DFT results

crystal, space group, theory, width of the photon-energy range with hyperbolic dispersion [eV], average interband contribution to Im(ε) in the 800–2500 nm range
tetragonal SnCu8S8, "P-4m2, no. 115", DFT-r2SCAN, 0.00, 9.1
Mg4AuIn2, I4/mmm, DFT-r2SCAN, 0.00, 51
tetragonal Al2Mn2YC, "P4/mmm, no. 123", DFT-r2SCAN, 0.00, 31
tetragonal AlMnPt2, "P4/mmm, no. 123", DFT-r2SCAN, 0.00, 31
orthorhombic Al7Pd, "Cmcm, no. 63", DFT-r2SCAN, 0.00, 124
CaRh2In9, P6/mmm, DFT-r2SCAN, 0.00, 41
monoclinic Ag6MgY, "C2/m, no. 12", DFT-r2SCAN, 0.00, 39
LaAuIn3, I4mm, DFT-r2SCAN, 0.00, 40
tetragonal SnRh8, "I4/mmm, no. 139", DFT-r2SCAN, 0.00, 87
monoclinic In2Pd4Ba3, "C2/m, no. 12", DFT-r2SCAN, 0.00, 32
tetragonal Al5GaZn, "P4/mmm, no. 123", DFT-r2SCAN, 0.00, 65
ScMg4, I4/mmm, DFT-r2SCAN, 0.00, 45
orthorhombic Zn9Cu2Hf3, "Immm, no. 71", DFT-r2SCAN, 0.00, 41
hexagonal Fe3LaSi2, "P63/mmc, no. 194", DFT-r2SCAN, 0.00, 32
tetragonal GaSc2CaO, "P4/mmm, no. 123", DFT-r2SCAN, 0.04, 12
Sc8CS3, R-3m, DFT-r2SCAN, 0.00, 29
tetragonal Pt4Y2Ge3Si, "P-4m2, no. 115", DFT-r2SCAN, 0.00, 26
LaPt3Ge, P4mm, DFT-r2SCAN, 0.00, 33
tetragonal Bi4Pd15Sb, "P4/mmm, no. 123", DFT-r2SCAN, 0.00, 24
tetragonal Pt4PdCa2Ge3, "P-4m2, no. 115", DFT-r2SCAN, 0.00, 36
orthorhombic SnTh3C, "Cmcm, no. 63", DFT-r2SCAN, 0.00, 43
RhIrBi6, P-1, r2SCAN+rVV10, 0.00, 45
monoclinic Ag5Zr, "C2/m, no. 12", DFT-r2SCAN, 0.00, 38
orthorhombic Au3PtLa4, "Pmm2, no. 25", DFT-r2SCAN, 0.00, 31
tetragonal PtNiCaSi2, "I-4m2, no. 119", DFT-r2SCAN, 0.00, 35
orthorhombic InZn10Ba3, "Immm, no. 71", DFT-r2SCAN, 0.00, 55
orthorhombic Ag3Sc, "Pmmn, no. 59", DFT-r2SCAN, 0.00, 29
delta-Ga, -, DFT-r2SCAN, 0.00, 132
rhombohedral Co3MnTa2, "R-3m, no. 166", DFT-r2SCAN, 0.00, 54
orthorhombic Mo3Ta13, "Amm2, no. 38", DFT-r2SCAN, 0.00, 24
orthorhombic AgPt2Ca3, "Cmmm, no. 65", DFT-r2SCAN, 0.00, 29
tetragonal CuTa2, "I4/mcm, no. 140", DFT-r2SCAN, 0.00, 52